Ba6Au2Al (Fmmm), (100) slab, 11.4 Å slab by HSE06 -> work function 2.5 eV
Ca3RhSn3 (C2/m), (110) slab, 8.4 Å slab by HISS -> work function 2.5 eV
MoIrAl (Imma), (100) slab, 13.7 Å slab by HSE06 -> work function 5.1 eV
WNiSi (Pnma), (001) surface, 3.5 Å film by BEEF-vdW -> work function 4.5 eV
manganese aluminum (MnAl) (I41/amd), (101) slab, 9.9 Å slab by r2SCAN -> work function 3.9 eV
Sc4CN (C2/m), (010) slab, 8.1 Å slab by PBEsol -> work function 3.1 eV
TaW5Mo (Fmm2), (010) surface, 11.2 Å film by PBEsol -> work function 4.8 eV
CrMn2Si (Fm-3m), (110) slab, 3.9 Å slab by LDA (remark: doubtful) -> work function 4.8 eV
B11 TiAu, (100) slab, 9.9 Å slab by MS-B86bl -> work function 3.6 eV
Zn6InGa8 (R-3), (0001) slab, 9.4 Å slab by HSEsol -> work function 4.1 eV
YAu4 (C2/m), (100) slab, 10.0 Å slab by rMS-RPBEl -> work function 4.4 eV
C14 Laves phase ScTc2, (10-10) slab, 13.5 Å slab by GAM -> work function 3.5 eV